Calculated properties

We ran transition-state theory on r2SCAN+rVV10 on ZrCl4 adsorbed on a full inhibitor layer of aniline (bound by aniline + OH* → C6H6N* + H2O; 4.2 per nm²) on amorphous HfO2 with 6.7 OH per nm² (1.19 nm² cell, gas at 10 Pa) (remark: not checked against measurements; one patch of a glass that a learned potential made; with estimated vibrations) and found that its lg θeq for molecular adsorption at 250 °C, with no reactions considered is -8.3.